Q: What does HSE06-D3(BJ)//r2SCAN+rVV10 give for bis(cyclopentadienyl)dimethylhafnium adsorbed on methylated amorphous SiO2 (a model of SiOCH), with 2.8 Si-CH3 and 1.4 OH per nm² (1.45 nm² cell) (remark: not checked against measurements; one patch of a glass that a learned potential made; the slab may have a lower form)?
A: The adsorption energy for molecular (undissociated) adsorption, negative if favourable is -0.88 eV.

Task: estimate the rev-vdW-DF2//r2SCAN+rVV10 result for bis(ethylcyclopentadienyl)ruthenium adsorbed on a full inhibitor layer of methanesulfonic acid (bound by MeSO3H → CH3SO3* + ½ H2; 5.4 per nm²) on bare Cu(111) slab (1.48 nm² supercell) (remark: not checked against measurements; the reference layer relaxed to a lower form).
Answer: adsorption energy for molecular (undissociated) adsorption, negative if favourable -0.58 eV

Q: What does rev-vdW-DF2//r2SCAN+rVV10 give for (dimethylamino)trimethylsilane adsorbed on OH-terminated amorphous TiO$_{2}$ (4.1 OH nm⁻²) (1.46 nm² supercell) (remark: not checked against measurements; one patch of a glass that a learned potential made)?
A: The adsorption energy for molecular (undissociated) adsorption, negative if favourable is -0.99 eV.

Q: What does optB88-vdW//r2SCAN+rVV10 give for MoO2Br2 adsorbed on OH-terminated amorphous Al$_{2}$O$_{3}$ (7.2 OH nm⁻²) (1.11 nm² supercell) (remark: not checked against measurements; includes a surface proton's move; one patch of a glass that a learned potential made; the slab has a lower form)?
A: The adsorption energy for molecular (undissociated) adsorption, negative if favourable is -1.64 eV.

Q: What does optB88-vdW//r2SCAN+rVV10 give for tetrakis(tert-butoxo)hafnium adsorbed on a full inhibitor layer of acetylacetone (enol) (bound by Hacac → C5H7O2* + ½ H2; 2.7 per nm²) on bare W(110) slab (1.48 nm² supercell) (remark: not checked against measurements)?
A: The adsorption energy for molecular (undissociated) adsorption, negative if favourable is -1.13 eV.

Task: estimate the r2SCAN+rVV10 result for dichlorobis(cyclopentadienyl)hafnium adsorbed on a-Si$_{3}$N$_{4}$ slab terminated by NH$_{2}$ (4.3 nm⁻²) and NH (4.3 nm⁻²) (1.16 nm² supercell) (remark: not checked against measurements; one patch of a glass that a learned potential made; the reference surface relaxed to a lower form; the slab has a lower form).
Answer: adsorption energy for molecular (undissociated) adsorption, negative if favourable -0.97 eV

Q: What does r2SCAN+rVV10 give for MoO2Cl2 adsorbed on a full inhibitor layer of chlorotrimethylsilane (bound by SiMe3Cl → SiC3H9* + Cl*; 2.0 per nm²) on bare Mo(110) slab (1.54 nm² supercell) (remark: not checked against measurements; the inhibitors move aside, over an unknown barrier)?
A: The adsorption energy for molecular (undissociated) adsorption, negative if favourable is -4.15 eV.

Task: estimate the optB88-vdW//r2SCAN+rVV10 result for MoOCl4 adsorbed on bare WC(0001), ending in W (0.88 nm² supercell) (remark: not checked against measurements).
Answer: adsorption energy for molecular (undissociated) adsorption, negative if favourable -3.63 eV